Calculations on the etch step (*Si)2(*SiH)SiH + HCl(g) → (*Si)2SiHCl + *SiH2 (HCl breaking the Si-Si dimer bond) on Si(100)-(2×1):H with one H on each dimer atom (1.18 nm² cell) with transition-state theory on HSE06-D3(BJ)//r2SCAN+rVV10 (remark: r2SCAN+rVV10 missed its lab check on barriers) yield a log10 of the rate of passing over the activation barrier in s⁻¹ per available site, gas reactant at 1 Torr, 25 °C of -18.0, a log10 of the rate of passing over the activation barrier in s⁻¹ per available site, gas reactant at 1 Torr, 250 °C of -8.9, a log10 of the rate of passing over the activation barrier in s⁻¹ per available site, gas reactant at 1 Torr, 600 °C of -4.0, a log10 of the rate constant (s⁻¹) from the adsorbed state at 25 °C of -12.2 and a log10 of the rate constant (s⁻¹) from the adsorbed state at 250 °C of -2.3. Calculations on the etch step (*O)3SiF + ClF3(g) → (*O)2SiF2 + *OClF2 (ClF3 breaking the Si-O back bond) on fluorine-covered α-cristobalite SiO2(101) at 4.9 F atoms/nm² (1.63 nm² cell) with transition-state theory on HSE06-D3(BJ)//r2SCAN+rVV10 with a ωB97M-V cluster correction (remark: r2SCAN+rVV10 missed its lab check on barriers; a lower path may exist) yield a log₁₀[r(1 Torr, 25 °C)/s⁻¹] for reaction from the gas phase (r per free site) of -13.7, a log₁₀[r(1 Torr, 250 °C)/s⁻¹] for reaction from the gas phase (r per free site) of -7.6, a log₁₀[r(1 Torr, 600 °C)/s⁻¹] for reaction from the gas phase (r per free site) of -4.1, a log10 of the rate constant in s⁻¹ for reaction from the adsorbed state at 25 °C of -5.9 and a log10 of the rate constant in s⁻¹ for reaction from the adsorbed state at 250 °C of 1.4.